Calculated properties

- tetragonal intermetallic La5RhZn4 [P4/mmm]: DFT (r2SCAN) density 6.84 g/cm³
- monoclinic strontium silver molybdenum oxide Sr2AgMoO6 [P21/c]: DFT (r2SCAN) (remark: elastically unstable) density 5.83 g/cm³
- orthorhombic RbNaMgP2O7 [Cmc21]: DFT (r2SCAN) density 2.75 g/cm³
- BiCu2F8 [I422]: DFT (r2SCAN) density 5.33 g/cm³